First-principles data

Task: estimate the r2SCAN with semicore states result for an O atom (bonded to 1 Ga and 2 Zn at 1.82 to 2.00 Å) in non-crystalline Ga-Zn oxide of metal composition Ga:Zn = 1:2 (defect-free, quenched sample 7) (remark: such values missed their lab check; a learned potential made the glass).
Answer: ¹⁷O C_Q 2.39 MHz

Q: What does LAK on r2SCAN geometries give for an O atom (bonded to 4 In; 3.08 Å from the defect) at an O vacancy holding one H (charge -1; as H on metal; the missing O was bonded to 2 In and 1 Ga; nearest metals In at 1.9 Å, In at 2.1 Å, Ga at 2.4 Å, Ga at 3.3 Å and Ga at 3.4 Å) in amorphous oxide with a metal composition of In:Ga:Zn = 3:2:1 (remark: such values missed their lab check; a learned potential made the glass; it may ionize in a larger cell; metals trap two of the electrons, and in HSE06 such forms are almost never as stable as charge +1; the sign means little, as η is near 1)?
A: The ¹⁷O C_Q is -1.33 MHz.

Q: What does DFT-r2SCAN give for an O atom (bonded to 3 In and 1 Ga; 3.08 Å from the defect) at an O vacancy (charge 0; the missing O was bonded to 3 In and 1 Zn; nearest metals In at 2.0 Å, In at 2.1 Å, Zn at 2.5 Å, In at 2.7 Å and Zn at 2.9 Å) in amorphous In-Ga-Zn oxide (In:Ga:Zn = 3:1:1) (remark: such values missed their lab check; a learned potential made the glass; it may ionize in a larger cell)?
A: The ¹⁷O C_Q is -1.28 MHz and the asymmetry parameter of the nuclear quadrupole interaction is 0.62.

Q: What does LAK on r2SCAN geometries give for an O atom (bonded to 2 In and 1 Ga at 1.82 to 2.15 Å) in non-crystalline In-Ga oxide of metal composition In:Ga = 3:1 (defect-free, quenched sample 7) (remark: such values missed their lab check; a learned potential made the glass; the sign means little, as η is near 1)?
A: The ¹⁷O C_Q is -3.20 MHz.

Q: What does LAK on r2SCAN geometries give for an O atom (neighbours Zn at 1.92 Å (which has 3 O), In at 2.08 Å (5 O), In at 2.15 Å (5 O), In at 2.57 Å (5 O); 2.55 Å from the defect) at an O vacancy holding one H (charge -1; as H on metal; the missing O was bonded to 4 In; nearest metals In at 1.7 Å, In at 1.8 Å, In at 2.2 Å, In at 2.4 Å and Zn at 3.2 Å) in amorphous oxide with a metal composition of In:Ga:Zn = 5:1:3 (remark: such values missed their lab check; a learned potential made the glass; it may ionize in a larger cell; metals trap two of the electrons, and in HSE06 such forms are almost never as stable as charge +1)?
A: The ¹⁷O C_Q is 2.39 MHz and the asymmetry parameter of the nuclear quadrupole interaction is 0.15.

Q: What does LAK on r2SCAN geometries give for an O atom (bonded to 2 Ga and 1 Zn; 2.37 Å from the defect) at interstitial H (charge -1; as a hydroxyl; nearest metals Ga at 2.4 Å, Ga at 2.5 Å, Ga at 2.6 Å, Ga at 2.8 Å and Zn at 3.0 Å) in non-crystalline Ga-Zn oxide of metal composition Ga:Zn = 2:1 (remark: such values missed their lab check; a learned potential made the glass; metals trap two of the electrons; includes a lasting rearrangement of the glass)?
A: The ¹⁷O C_Q is 5.99 MHz.

Q: What does HSE06 on r2SCAN geometries give for an O atom (bonded to 2 In and 1 Zn; 2.89 Å from the defect) at interstitial H (charge -1; as H on metal; nearest metals Zn at 1.6 Å, Ga at 1.7 Å, Ga at 3.2 Å, Ga at 3.5 Å and Zn at 3.6 Å) in amorphous oxide with a metal composition of In:Ga:Zn = 2:3:1 (remark: such values missed their lab check; a learned potential made the glass; usually not the lowest form at this charge)?
A: The ¹⁷O C_Q is 5.19 MHz.

Task: estimate the HSE06 on r2SCAN geometries result for an O atom (bonded to 2 In and 2 Zn; 3.37 Å from the defect) at interstitial H (charge +1; as a hydroxyl; nearest metals Zn at 2.3 Å, In at 2.6 Å, In at 2.7 Å, In at 2.7 Å and In at 2.8 Å) in amorphous In-Zn oxide (In:Zn = 2:1) (remark: such values missed their lab check; a learned potential made the glass; the structure isn't a minimum in HSE06).
Answer: ¹⁷O C_Q -2.22 MHz

Task: estimate the r2SCAN with semicore states result for an O atom (bonded to 1 In, 2 Ga and 1 Zn at 1.89 to 2.17 Å) in a-InGaZnO4 obtained at a quenching rate of 3 K ps⁻¹ (defect-free, quenched sample 6) (remark: such values missed their lab check; a learned potential made the glass).
Answer: ¹⁷O C_Q 2.99 MHz

Task: estimate the HSE06 on r2SCAN geometries result for an O atom (bonded to 3 Ga; 3.84 Å from the defect) at an O vacancy (charge +2; the missing O was bonded to 1 In and 2 Ga; nearest metals Ga at 2.4 Å, Ga at 2.6 Å, In at 2.6 Å, In at 3.0 Å and Ga at 3.1 Å) in non-crystalline In-Ga oxide of metal composition In:Ga = 1:5 (remark: such values missed their lab check; a learned potential made the glass; includes a lasting rearrangement of the glass).
Answer: ¹⁷O C_Q 4.19 MHz

Task: estimate the DFT-r2SCAN result for an O atom (bonded to 3 In; 3.56 Å from the defect) at an O vacancy (charge +2; the missing O was bonded to 4 In; nearest metals In at 2.3 Å, In at 2.7 Å, In at 2.7 Å, In at 2.8 Å and In at 3.4 Å) in non-crystalline In-Zn oxide of metal composition In:Zn = 5:1 (remark: such values missed their lab check; a learned potential made the glass).
Answer: ¹⁷O C_Q 2.56 MHz and asymmetry parameter of the nuclear quadrupole interaction 0.81

Task: estimate the DFT-r2SCAN result for an O atom (bonded to 2 In and 2 Ga; 3.41 Å from the defect) at interstitial H (charge -1; as a hydroxyl; nearest metals Zn at 2.3 Å, Ga at 2.3 Å, In at 2.5 Å, Ga at 2.8 Å and Ga at 3.0 Å) in amorphous oxide with a metal composition of In:Ga:Zn = 1:4:1 (remark: such values missed their lab check; a learned potential made the glass; metals trap two of the electrons, and in HSE06 such forms are almost never as stable as charge +1).
Answer: ¹⁷O C_Q 3.89 MHz and asymmetry parameter of the nuclear quadrupole interaction 0.53

Task: estimate the r2SCAN with semicore states result for an O atom (bonded to 2 In and 2 Ga at 1.93 to 2.42 Å) in amorphous oxide with a metal composition of In:Ga:Zn = 2:1:2 (defect-free, quenched sample 7) (remark: such values missed their lab check; a learned potential made the glass; the sign means little, as η is near 1).
Answer: ¹⁷O C_Q 2.37 MHz

Task: estimate the DFT-r2SCAN result for an O atom (neighbours Zn at 1.95 Å (which has 5 O), Zn at 1.99 Å (4 O), Zn at 2.02 Å (4 O), In at 2.08 Å (4 O); 2.54 Å from the defect) at interstitial H (charge -1; as H on metal; nearest metals Zn at 1.7 Å, In at 1.9 Å, In at 2.8 Å, Zn at 2.8 Å and Zn at 2.9 Å) in non-crystalline In-Zn oxide of metal composition In:Zn = 1:5 (remark: such values missed their lab check; a learned potential made the glass; usually not the lowest form at this charge).
Answer: ¹⁷O C_Q 1.46 MHz and asymmetry parameter of the nuclear quadrupole interaction 0.52

Q: What does r2SCAN with semicore states give for an O atom (bonded to 3 Ga at 1.87 to 1.90 Å) in non-crystalline In-Ga oxide of metal composition In:Ga = 1:2 (defect-free, quenched sample 6) (remark: such values missed their lab check; a learned potential made the glass)?
A: The ¹⁷O C_Q is 6.92 MHz.

Q: What does r2SCAN with semicore states give for an O atom (bonded to 1 In and 2 Zn at 1.97 to 2.10 Å) in amorphous In-Zn oxide (In:Zn = 1:3) (defect-free, quenched sample 5) (remark: such values missed their lab check; a learned potential made the glass; the sign means little, as η is near 1)?
A: The ¹⁷O C_Q is -2.13 MHz.

Task: estimate the DFT-r2SCAN result for an O atom (bonded to 2 Ga and 2 Zn; to 2 Ga and 1 Zn without the defect; 3.12 Å from the defect) at an O vacancy (charge +2; the missing O was bonded to 1 Ga and 2 Zn; nearest metals Zn at 2.5 Å, Zn at 2.5 Å, Ga at 2.8 Å, Ga at 3.1 Å and Ga at 3.4 Å) in non-crystalline Ga-Zn oxide of metal composition Ga:Zn = 1:1 (remark: such values missed their lab check; a learned potential made the glass; includes a lasting rearrangement of the glass).
Answer: ¹⁷O C_Q -2.69 MHz and asymmetry parameter of the nuclear quadrupole interaction 0.73

Task: estimate the HSE06 on r2SCAN geometries result for an O atom (bonded to 3 Ga; 3.12 Å from the defect) at an O vacancy (charge 0; the missing O was bonded to 3 Ga and 1 Zn; nearest metals Ga at 1.4 Å, Ga at 1.8 Å, Zn at 2.6 Å, Ga at 2.8 Å and Ga at 3.5 Å) in non-crystalline Ga-Zn oxide of metal composition Ga:Zn = 5:1 (remark: such values missed their lab check; a learned potential made the glass; includes a lasting rearrangement of the glass).
Answer: ¹⁷O C_Q 4.97 MHz

Q: What does LAK on r2SCAN geometries give for an O atom (bonded to 3 In and 1 Ga; 3.52 Å from the defect) at interstitial H (charge -1; as a hydroxyl; nearest metals Ga at 2.5 Å, In at 2.7 Å, In at 2.8 Å, In at 3.0 Å and In at 3.1 Å) in non-crystalline In-Ga oxide of metal composition In:Ga = 2:1 (remark: such values missed their lab check; a learned potential made the glass; it may ionize in a larger cell; metals trap two of the electrons, and in HSE06 such forms are almost never as stable as charge +1; includes a lasting rearrangement of the glass)?
A: The ¹⁷O C_Q is -3.15 MHz.

Task: estimate the LAK on r2SCAN geometries result for an O atom (bonded to 1 Ga and 3 Zn; 3.05 Å from the defect) at an O vacancy holding one H (charge -1; as H on metal; the missing O was bonded to 1 In and 2 Zn; nearest metals Zn at 1.2 Å, In at 1.8 Å, Zn at 2.0 Å, Zn at 3.2 Å and Zn at 3.3 Å) in amorphous oxide with a metal composition of In:Ga:Zn = 2:1:3 (remark: such values missed their lab check; a learned potential made the glass; it may ionize in a larger cell; metals trap two of the electrons, and in HSE06 such forms are almost never as stable as charge +1; the sign means little, as η is near 1).
Answer: ¹⁷O C_Q 2.37 MHz

Q: What does DFT-r2SCAN give for an O atom (bonded to 2 In and 1 Ga; 3.42 Å from the defect) at an O vacancy (charge +2; the missing O was bonded to 2 Ga and 1 Zn; nearest metals Ga at 2.0 Å, Zn at 2.5 Å, Zn at 3.1 Å, Ga at 3.2 Å and Zn at 3.4 Å) in amorphous In-Ga-Zn oxide (In:Ga:Zn = 1:3:6) (remark: such values missed their lab check; a learned potential made the glass; includes a lasting rearrangement of the glass)?
A: The ¹⁷O C_Q is 3.16 MHz and the asymmetry parameter of the nuclear quadrupole interaction is 0.72.

Task: estimate the DFT-r2SCAN result for an O atom (bonded to 5 Zn; to 4 Zn without the defect; 4.00 Å from the defect) at an O vacancy holding one H (charge -1; as H on metal; the missing O was bonded to 4 Zn; nearest metals Zn at 1.9 Å, Zn at 2.0 Å, Zn at 2.1 Å, Zn at 2.2 Å and Zn at 3.4 Å) in non-crystalline Ga-Zn oxide of metal composition Ga:Zn = 1:5 (remark: such values missed their lab check; a learned potential made the glass; it may ionize in a larger cell; metals trap two of the electrons, and in HSE06 such forms are almost never as stable as charge +1).
Answer: ¹⁷O C_Q -3.26 MHz and asymmetry parameter of the nuclear quadrupole interaction 0.16

Q: What does HSE06 on r2SCAN geometries give for an O atom (bonded to 1 In and 2 Ga; to 1 In and 3 Ga without the defect; 2.59 Å from the defect) at an O vacancy (charge +2; the missing O was bonded to 1 In and 3 Ga; nearest metals In at 2.0 Å, Ga at 2.3 Å, Ga at 2.3 Å, Ga at 2.6 Å and Ga at 3.4 Å) in amorphous oxide with a metal composition of In:Ga:Zn = 1:2:1 (remark: such values missed their lab check; a learned potential made the glass; includes a lasting rearrangement of the glass; the sign means little, as η is near 1)?
A: The ¹⁷O C_Q is 4.03 MHz.

Task: estimate the LAK on r2SCAN geometries result for an O atom (bonded to 3 Ga; 2.76 Å from the defect) at an O vacancy holding one H (charge -1; as H on metal; the missing O was bonded to 3 Ga; nearest metals Ga at 1.9 Å, Ga at 1.9 Å, Ga at 2.0 Å, Ga at 2.6 Å and Ga at 3.2 Å) in amorphous Ga2O3 (remark: such values missed their lab check; a learned potential made the glass; metals trap two of the electrons).
Answer: ¹⁷O C_Q 5.43 MHz

Q: What does DFT-r2SCAN give for an O atom (bonded to 1 In and 2 Ga; to 2 In and 2 Ga without the defect; 3.07 Å from the defect) at interstitial H (charge -1; as H on metal; nearest metals Ga at 1.5 Å, In at 2.3 Å, Ga at 3.2 Å, In at 3.3 Å and Ga at 3.3 Å) in non-crystalline In-Ga oxide of metal composition In:Ga = 1:1 (remark: such values missed their lab check; a learned potential made the glass; usually not the lowest form at this charge)?
A: The ¹⁷O C_Q is 3.18 MHz and the asymmetry parameter of the nuclear quadrupole interaction is 0.29.

Task: estimate the LAK on r2SCAN geometries result for an O atom (bonded to 2 In and 1 Ga; to 3 In and 1 Ga without the defect; 1.56 Å from the defect) at an O vacancy (charge +2; the missing O was bonded to 2 In and 1 Ga; nearest metals Ga at 1.3 Å, In at 2.4 Å, In at 2.5 Å, Zn at 2.9 Å and In at 3.3 Å) in amorphous oxide with a metal composition of In:Ga:Zn = 10:1:1 (remark: such values missed their lab check; a learned potential made the glass; includes a lasting rearrangement of the glass).
Answer: ¹⁷O C_Q 3.87 MHz

Q: What does HSE06 on r2SCAN geometries give for an O atom (bonded to 1 In and 3 Zn; 3.17 Å from the defect) at an O vacancy (charge 0; the missing O was bonded to 1 In and 2 Zn; nearest metals Zn at 1.7 Å, Zn at 1.8 Å, In at 1.8 Å, In at 3.2 Å and Ga at 3.5 Å) in amorphous oxide with a metal composition of In:Ga:Zn = 3:1:2 (remark: such values missed their lab check; a learned potential made the glass)?
A: The ¹⁷O C_Q is 3.17 MHz.